Computed values

[r²SCAN with spin–orbit coupling] tetragonal PbNaBrF2 [P4mm]: SOC-corrected r2SCAN band gap = 3.38 eV
[r²SCAN with spin–orbit coupling] trigonal Cd2SrTl3F9 [P-3m1]: SOC-corrected r2SCAN band gap = 4.38 eV